Relaxed structures from a DFT study of O on C's site near the interface of SiO2 on the polar faces of 4H-SiC

They can include metastable forms and reference structures, such as a clean host or a free molecule. Learned potentials proposed many of the starting structures, and made any amorphous part.

A periodic cell (C181H16O127Si240, charge +1, net moment 1 μB), relaxed in HSE06:
564
Lattice="10.6704 11.089 0 -11.524 11.089 0 -0.8096 0.6209 25.9901" pbc="T T T"
O 3.253 8.107 0.442
C 4.066 4.574 0.53
C 3.636 15.737 0.504
C -7.929 7.63 0.635
C 0.933 5.257 0.746
C -4.935 6.873 0.711
C 6.104 6.872 0.709
C -2.806 9.035 0.707
C 8.262 9.035 0.711
C 2.319 10.628 0.734
C -3.562 12.142 0.742
C 7.534 12.148 0.737
C -6.584 12.702 0.661
C 4.512 12.751 0.653
C 0.533 16.403 0.73
C 1.881 2.364 0.781
C -1.095 3.043 0.803
C -4.059 3.905 0.788
C -1.903 6.078 0.818
C 0.229 8.281 0.781
C -5.784 9.811 0.791
C 5.319 9.864 0.783
C -8.779 10.557 0.773
C -0.669 11.214 0.77
C 10.418 11.2 0.78
C 1.455 13.505 0.769
C -1.517 14.151 0.802
C -4.502 14.986 0.789
C -2.358 17.166 0.808
C -0.249 19.382 0.814
Si 3.2 14.012 1.241
Si 2.321 16.95 1.176
Si 2.707 5.618 1.302
Si -6.22 8.086 1.343
Si 4.934 8.159 1.338
Si 1.876 8.929 1.319
Si -4.058 10.329 1.28
Si 7.05 10.353 1.285
Si -7.898 13.94 1.261
Si -5.805 16.207 1.316
Si 5.312 16.23 1.301
Si 0.588 3.541 1.413
Si -2.357 4.327 1.404
Si -0.215 6.58 1.449
Si -3.239 7.328 1.357
Si -1.102 9.506 1.377
Si -7.059 11.029 1.375
Si 4.04 11.089 1.367
Si -10.069 11.736 1.4
Si 1.021 11.797 1.385
Si -4.932 13.264 1.366
Si 6.175 13.283 1.363
Si 0.17 14.689 1.4
Si -2.796 15.414 1.4
Si -0.664 17.682 1.446
Si -3.682 18.42 1.36
Si 1.466 19.906 1.355
Si -1.546 20.589 1.389
Si -1.896 12.463 1.508
Si 9.201 12.452 1.512
C 2.321 16.934 3.127
C 2.741 5.798 3.192
C -3.218 7.322 3.237
C -6.22 8.071 3.223
C 4.844 8.072 3.188
C 1.93 8.796 3.182
C -4.06 10.312 3.195
C 7.029 10.316 3.196
C 4.033 11.048 3.238
C -4.932 13.239 3.247
C 6.167 13.247 3.243
C -7.906 13.969 3.182
C 3.193 13.996 3.165
C -5.805 16.198 3.205
C 5.301 16.205 3.199
C -3.661 18.407 3.235
C 1.476 19.892 3.24
C 0.614 3.595 3.283
C -2.36 4.36 3.272
C -0.215 6.572 3.293
C -1.089 9.519 3.253
C -7.061 11.028 3.251
C -10.059 11.748 3.276
C 1.044 11.764 3.258
C -1.922 12.478 3.338
C 9.169 12.473 3.343
C 0.188 14.703 3.272
C -2.795 15.448 3.268
C -0.655 17.662 3.296
C -1.531 20.608 3.267
Si 4.44 6.329 3.833
Si -4.506 8.572 3.84
Si 6.588 8.575 3.831
Si 4.882 14.484 3.849
Si 1.912 15.221 3.827
Si 4.019 17.432 3.829
Si 0.204 1.883 3.938
Si 2.332 4.087 3.864
Si -0.652 4.84 3.903
Si -3.66 5.598 3.86
Si 1.499 7.063 3.852
Si -1.515 7.804 3.891
Si -7.492 9.302 3.874
Si 3.605 9.324 3.865
Si 0.62 10.031 3.867
Si 8.723 10.749 3.91
Si -2.37 10.751 3.901
Si -5.353 11.514 3.869
Si 5.744 11.528 3.867
Si -8.34 12.251 3.873
Si 2.757 12.281 3.86
Si -0.219 12.99 3.927
Si -3.229 13.722 3.897
Si 7.871 13.725 3.9
Si -6.22 14.466 3.858
Si -1.084 15.935 3.9
Si -4.092 16.68 3.862
Si 1.067 18.16 3.857
Si -1.948 18.893 3.895
Si 0.188 21.108 3.891
C -3.656 5.596 5.747
C 4.451 6.344 5.727
C 1.496 7.076 5.74
C -4.508 8.565 5.736
C 6.578 8.564 5.725
C 3.604 9.305 5.749
C 4.885 14.471 5.744
C 1.915 15.215 5.734
C -4.087 16.683 5.747
C 4.024 17.432 5.729
C 1.063 18.16 5.748
C 0.196 1.89 5.805
C 2.339 4.108 5.759
C -0.653 4.848 5.775
C -1.512 7.806 5.768
C -7.492 9.3 5.764
C 0.628 10.025 5.758
C -2.371 10.752 5.777
C 8.719 10.751 5.784
C -5.355 11.503 5.757
C 5.74 11.508 5.752
C -8.342 12.253 5.769
C 2.757 12.265 5.756
C -0.226 12.985 5.795
C -3.229 13.719 5.773
C 7.869 13.721 5.774
C -6.216 14.467 5.751
C -1.085 15.937 5.773
C -1.946 18.894 5.771
C 0.19 21.113 5.78
Si 0.635 3.62 6.396
Si -2.371 4.361 6.377
Si 2.76 5.837 6.385
Si -0.216 6.578 6.372
Si -3.234 7.328 6.364
Si -6.213 8.065 6.374
Si 4.879 8.066 6.372
Si 1.908 8.797 6.389
Si -1.085 9.53 6.395
Si -4.082 10.275 6.398
Si 7.01 10.277 6.396
Si -7.06 11.02 6.398
Si 4.035 11.03 6.39
Si -10.045 11.751 6.413
Si 1.056 11.757 6.4
Si -1.946 12.482 6.387
Si 9.148 12.481 6.393
Si -4.94 13.223 6.383
Si 6.157 13.229 6.38
Si -7.912 13.97 6.403
Si 3.185 13.985 6.389
Si 0.213 14.718 6.383
Si -2.799 15.448 6.376
Si -5.797 16.197 6.365
Si 5.301 16.202 6.363
Si 2.334 16.933 6.385
Si -0.646 17.666 6.374
Si -3.665 18.414 6.362
Si 1.479 19.883 6.395
Si -1.517 20.617 6.405
C -2.367 4.357 8.25
C -0.21 6.582 8.243
C -3.234 7.333 8.235
C -2.795 15.446 8.249
C -5.801 16.201 8.242
C 5.299 16.201 8.242
C -0.64 17.671 8.245
C -3.667 18.423 8.233
C 0.642 3.625 8.265
C 2.758 5.84 8.277
C -6.21 8.063 8.265
C 4.883 8.065 8.26
C -9.191 8.796 8.28
C 1.908 8.797 8.273
C -1.083 9.536 8.276
C -4.082 10.28 8.286
C 7.011 10.278 8.283
C -7.062 11.019 8.29
C 4.033 11.021 8.281
C -10.046 11.757 8.297
C 1.053 11.758 8.286
C -1.947 12.479 8.255
C 9.147 12.478 8.26
C -4.944 13.214 8.261
C 6.153 13.215 8.258
C -7.91 13.97 8.293
C 3.186 13.975 8.282
C 0.217 14.717 8.256
C 2.332 16.931 8.279
C -1.515 20.623 8.283
Si -1.934 6.115 8.824
Si -1.484 14.194 8.848
Si -4.534 14.946 8.836
Si 6.564 14.947 8.835
Si -2.363 17.205 8.823
Si -1.059 3.103 8.854
Si 1.052 5.344 8.913
Si -4.932 6.831 8.889
Si -7.908 7.565 8.918
Si 3.187 7.564 8.916
Si 0.199 8.301 8.9
Si -2.799 9.046 8.902
Si -5.787 9.782 8.924
Si 5.306 9.784 8.921
Si -8.765 10.521 8.92
Si 2.332 10.523 8.914
Si -11.763 11.264 8.912
Si -0.664 11.266 8.906
Si -3.649 12.006 8.917
Si 7.445 12.006 8.917
Si -6.64 12.737 8.947
Si 4.455 12.741 8.939
Si -9.615 13.487 8.931
Si 1.483 13.49 8.923
Si -7.492 15.695 8.92
Si 3.607 15.698 8.918
Si 0.625 16.435 8.911
Si -5.362 17.92 8.888
Si -0.229 19.389 8.903
Si -3.229 20.134 8.903
C -1.045 3.091 10.71
C -1.934 6.12 10.669
C -1.471 14.181 10.705
C -4.542 14.936 10.683
C 6.556 14.936 10.682
C -2.363 17.21 10.668
C 1.051 5.341 10.818
C -4.931 6.83 10.782
C -7.903 7.567 10.82
C 3.193 7.566 10.817
C 0.194 8.294 10.786
C -2.801 9.045 10.793
C -5.787 9.783 10.825
C 5.308 9.783 10.821
C -8.769 10.523 10.804
C 2.328 10.523 10.798
C -11.766 11.273 10.799
C -0.668 11.274 10.793
C -3.645 12.011 10.823
C 7.45 12.01 10.822
C -9.617 13.497 10.832
C 1.481 13.498 10.825
C -7.487 15.697 10.822
C 3.611 15.697 10.82
C 0.625 16.431 10.816
C -5.36 17.919 10.78
C -0.233 19.383 10.789
C -3.23 20.133 10.794
C -6.644 12.737 10.87
C 4.452 12.738 10.863
Si -2.366 4.354 11.09
Si -2.792 15.443 11.089
Si -5.326 5.092 11.386
Si -0.258 6.561 11.395
Si -3.215 7.299 11.386
Si -9.2 8.798 11.419
Si 1.897 8.799 11.415
Si -1.083 9.542 11.392
Si -4.077 10.28 11.44
Si 7.019 10.279 11.438
Si -10.053 11.763 11.409
Si 1.045 11.764 11.404
Si 6.178 13.253 11.448
Si -5.753 16.181 11.387
Si -0.685 17.649 11.395
Si -3.643 18.387 11.385
Si -1.511 20.63 11.394
Si -1.512 1.424 11.454
Si 0.603 3.62 11.458
Si 2.764 5.842 11.453
Si -6.195 8.059 11.464
Si 4.9 8.06 11.462
Si -7.075 10.996 11.482
Si 4.021 10.998 11.478
Si -1.937 12.514 11.452
Si -4.918 13.253 11.451
Si -7.924 13.989 11.502
Si 3.173 13.99 11.498
Si 0.176 14.71 11.454
Si 2.337 16.932 11.452
C -2.359 4.338 12.812
C -2.785 15.426 12.81
C -5.28 5.08 13.263
C -0.286 6.531 13.293
C -3.196 7.268 13.279
C -9.22 8.794 13.291
C 1.877 8.795 13.287
C -1.081 9.557 13.259
C -4.078 10.28 13.326
C 7.019 10.279 13.324
C -10.049 11.765 13.264
C 1.049 11.766 13.259
C -5.707 16.169 13.264
C -0.713 17.618 13.293
C -3.624 18.356 13.277
C -1.508 20.645 13.26
C -1.516 1.451 13.427
C 0.563 3.625 13.408
C 2.784 5.858 13.355
C -6.178 8.054 13.403
C 4.919 8.054 13.401
C -7.078 10.978 13.402
C 4.019 10.979 13.398
C -1.941 12.54 13.424
C -4.903 13.266 13.379
C 6.193 13.266 13.376
C 0.137 14.714 13.405
C 2.357 16.947 13.353
C -7.942 14.01 13.461
C 3.155 14.01 13.457
Si -0.905 4.792 13.841
Si -3.46 5.435 13.787
Si -1.502 7.813 13.842
Si -1.331 15.88 13.839
Si -3.886 16.524 13.786
Si -1.929 18.901 13.841
Si -2.743 2.881 13.87
Si -6.543 6.297 13.917
Si 4.555 6.297 13.917
Si 1.42 7.071 13.89
Si -10.48 10.044 13.882
Si 0.617 10.045 13.878
Si -2.368 10.774 13.925
Si 8.728 10.773 13.925
Si -3.168 13.969 13.869
Si 0.993 18.158 13.892
Si 0.223 1.872 13.991
Si 2.244 4.196 14.041
Si -4.432 8.526 13.959
Si 6.664 8.525 13.956
Si -7.542 9.213 14.033
Si 3.555 9.214 14.028
Si -5.356 11.519 13.966
Si 5.742 11.519 13.961
Si -8.364 12.235 13.96
Si 2.733 12.236 13.957
Si -0.203 12.961 13.987
Si -6.176 14.503 13.957
Si 4.921 14.503 13.955
Si 1.818 15.285 14.038
C -2.379 4.406 15.128
C -2.804 15.494 15.126
H 1.26 7.143 15.338
H 0.834 18.227 15.339
O -6.306 6.159 15.544
O 4.792 6.16 15.545
O -1.556 7.944 15.472
O -10.428 10.213 15.525
O 0.67 10.212 15.521
O -1.985 19.03 15.47
O -4.102 8.562 15.588
O 6.994 8.56 15.585
O -7.772 8.937 15.65
O 3.323 8.939 15.644
O -2.359 10.513 15.555
O 8.735 10.511 15.554
O -5.468 11.541 15.581
O 5.635 11.538 15.576
O -8.574 12.116 15.589
O 2.524 12.116 15.586
O -0.001 12.744 15.647
O -6.012 14.718 15.586
O 5.085 14.717 15.585
O 0.425 1.655 15.65
O 1.988 4.485 15.657
O 1.563 15.576 15.653
Si -2.606 9.004 16.123
Si -3.034 20.09 16.119
H -2.397 4.446 16.213
Si -9.997 11.631 16.215
Si 1.1 11.631 16.211
H -2.821 15.535 16.211
Si -6.341 16.002 16.514
Si 4.755 16.001 16.512
H -0.702 1.766 17.087
Si 2.398 5.137 17.091
O 2.441 6.751 17.082
Si -8.02 8.246 17.111
Si 3.075 8.246 17.103
Si -5.314 11.847 17.145
Si 5.792 11.84 17.14
H -1.133 12.855 17.079
Si 1.971 16.225 17.088
O 2.017 17.839 17.087
O -4.083 12.872 17.323
O 7.021 12.866 17.323
O -7.647 15.66 17.4
O 3.449 15.656 17.396
O -4.833 5.278 17.647
O -5.257 16.366 17.648
O -2.341 8.952 17.691
O 4.46 12.548 17.745
O -2.768 20.036 17.686
O -6.563 8.191 17.794
O 4.532 8.188 17.784
O -9.874 11.494 17.815
O 1.219 11.49 17.812
O -6.645 12.56 17.751
O -1.081 1.556 17.949
O -5.039 10.416 17.861
O 6.069 10.407 17.852
O -1.513 12.64 17.94
O -9.016 9.098 18.063
O 2.08 9.095 18.058
O 1.509 4.602 18.333
O 1.079 15.678 18.322
Si 8.177 13.25 18.383
Si -2.922 13.252 18.378
O -2.39 3.782 18.512
O -2.813 14.873 18.507
Si -5.523 9.078 18.638
Si 5.579 9.068 18.623
O -2.158 6.485 18.702
O -2.57 17.574 18.71
Si -2.705 7.995 18.935
Si -9.62 10.321 18.933
Si 1.481 10.32 18.929
Si -3.133 19.08 18.929
O -4.744 19.16 19.031
O -4.313 8.092 19.051
Si -6.976 13.315 19.149
Si 4.123 13.309 19.138
Si -5.232 5.042 19.24
Si -5.649 16.132 19.243
O -8.534 13.714 19.297
O 2.561 13.692 19.273
O -6.044 14.581 19.42
O 5.048 14.578 19.412
Si -2.417 5.081 19.478
Si -2.831 16.167 19.481
Si 1.457 14.798 19.642
Si 1.882 3.729 19.659
H -6.283 5.94 19.71
O 0.081 10.02 19.667
H -6.698 17.031 19.714
O -0.36 21.115 19.654
O -3.35 12.553 19.775
O 7.747 12.551 19.779
O -6.24 9.562 19.987
O 4.868 9.556 19.975
O -3.89 5.238 20.126
O 2.518 10.659 20.149
O -4.306 16.327 20.126
O 0.526 3.028 20.198
O -8.59 10.664 20.157
O 0.101 14.097 20.183
O -2.026 8.583 20.267
O -6.571 12.26 20.293
O 4.535 12.258 20.287
O -2.481 19.693 20.26
O -1.327 4.868 20.645
O -1.743 15.94 20.646
Si -7.043 10.77 20.667
Si 4.067 10.766 20.651
Si -0.999 9.694 20.818
Si -1.433 20.783 20.812
O 2.418 4.684 20.89
O 2.008 15.741 20.871
Si -0.529 3.615 21.287
O -1.854 10.975 21.308
O 9.248 10.982 21.318
Si -2.85 12.255 21.272
Si 8.248 12.259 21.277
Si -0.941 14.686 21.284
O -1.561 2.47 21.736
O -1.978 13.545 21.733
O 1.102 6.748 21.833
O 0.639 17.781 21.772
O -0.226 9.043 22.097
O -0.661 20.103 22.066
Si 1.642 5.257 22.195
O -6.575 10.678 22.219
O 4.532 10.665 22.204
O -4.172 12.028 22.203
O 6.923 12.036 22.209
Si 1.232 16.324 22.172
O 0.385 4.251 22.489
O -0.014 15.302 22.484
Si 0.218 7.68 22.806
Si -0.222 18.727 22.761
Si -5.471 11.53 23.057
Si 5.623 11.525 23.052
O -1.546 17.891 23.222
O -1.082 6.823 23.266
O 2.117 16.551 23.511
O 2.496 5.475 23.555
O 4.761 12.621 23.842
O -6.303 12.655 23.837
O 0.73 19.011 24.047
O -2.254 4.469 24.132
O 1.172 8.021 24.12
O -2.712 15.574 24.132
O 2.394 10.292 24.233
O 3.807 14.829 24.249
O -1.349 2.033 24.34
O -6.014 6.031 24.313
O -7.156 8.216 24.291
O -4.409 8.262 24.302
O 3.934 8.277 24.339
O -8.72 10.13 24.348
O 6.165 10.649 24.288
O -4.921 10.668 24.299
O -0.009 11.309 24.328
O -1.785 13.148 24.336
O -7.375 14.793 24.255
O -6.514 17.126 24.319
O -4.858 19.337 24.311
O -2.374 10.39 24.356
O -11.099 11.261 24.355
O -8.9 12.687 24.39
O 2.169 12.82 24.384
O -2.812 21.467 24.361
Si -1.491 5.877 24.503
Si -1.935 16.981 24.488
Si -7.869 16.246 24.633
Si 3.277 16.28 24.608
Si 2.467 8.771 24.677
Si -5.775 7.543 24.835
Si 5.308 7.533 24.84
Si -8.656 8.577 24.776
Si -3.775 9.689 24.843
Si 7.315 9.682 24.846
Si -7.437 13.289 24.764
Si 3.671 13.338 24.758
Si -9.599 11.333 24.922
Si 1.483 11.456 24.879
Si 9.631 11.632 24.908
Si -1.479 11.66 24.897
Si -2.305 3.124 25.068
Si -2.744 14.234 25.069
O -0.081 5.664 25.325
O -0.533 16.761 25.312
O -2.526 6.77 25.378
O -4.089 13.249 25.359
O 7.007 13.241 25.352
O -2.968 17.875 25.372
H 0.99 2.991 25.677
H -4.839 4.512 25.684
H -0.652 8.868 25.68
H -6.629 10.446 25.689
H 4.501 10.502 25.681
H 0.558 14.145 25.667
H -5.285 15.589 25.685
H -1.077 19.957 25.71
